DFT results

* RhMn3Nb2 in No. 194: r2SCAN+SOC density of states within about 0.4 eV of the Fermi energy 1.007 states/eV per atom
* Cu4Sr2AsSb3 in No. 115, neutral As-on-Sb antisite defect (As_Sb) (4-fold site), 30-atom cell: HSE06 hybrid DFT density of states within about 0.4 eV of the Fermi energy 0.263 states/eV per atom
* SnMg7 in No. 139, In substituting for Sn (In_Sn), 1 in 9: HSEsol density of states within about 0.4 eV of the Fermi energy 0.340 states/eV per atom
* W3TaS2Se6 in No. 25: DFT-LDA density of states within about 0.4 eV of the Fermi energy 0.319 states/eV per atom
* indium monoantimonide-IV in No. 63, Nb substituting for In (Nb_In) (site 1 of 2), 1 in 12: HSE06 hybrid DFT (remark: doubtful: a missing or small moment may come from starting with too little spin, or none) density of states within about 0.4 eV of the Fermi energy 0.372 states/eV per atom
* α-elemental tin in No. 227: rSCAN density of states within about 0.4 eV of the Fermi energy 0.059 states/eV per atom
* La4HfAs5 in I4: r2SCAN meta-GGA (remark: doubtful: the cell isn't fully relaxed) density of states within about 0.4 eV of the Fermi energy 0.253 states/eV per atom
* Zr5Ti5Ge6 in Amm2, neutral Ge-on-Ti antisite (8-fold site), 32-atom cell: HSEsol density of states within about 0.4 eV of the Fermi energy 0.414 states/eV per atom
* AgAu6Zr in No. 12: HISS density of states within about 0.4 eV of the Fermi energy 0.305 states/eV per atom
* YPd6Ga4 in P-6m2: HSE12 density of states within about 0.4 eV of the Fermi energy 0.318 states/eV per atom
* La3Au2Cu4 in C2/m: DFT (PBEsol) density of states within about 0.4 eV of the Fermi energy 0.679 states/eV per atom
* Sc4AsS3 in I4/mmm: r2SCAN+rVV10 density of states within about 0.4 eV of the Fermi energy 0.464 states/eV per atom
* L12 Ni3Ge: HSE06 hybrid DFT density of states within about 0.4 eV of the Fermi energy 0.440 states/eV per atom
* GaIn3S4Te2 in No. 8, Cl substituting for S (Cl_S) (site 4 of 4), 1 in 12: HSEsol density of states within about 0.4 eV of the Fermi energy 0.082 states/eV per atom
* ZnCaBa in No. 129, Cu substituting for Zn (Cu_Zn), 1 in 8: vdW-DF2 density of states within about 0.4 eV of the Fermi energy 1.047 states/eV per atom
* Zn2Ni6Ge in No. 189, neutral vacancy on the Ni sublattice (V_Ni) (13-fold site), 27-atom cell: DFT-LDA density of states within about 0.4 eV of the Fermi energy 0.892 states/eV per atom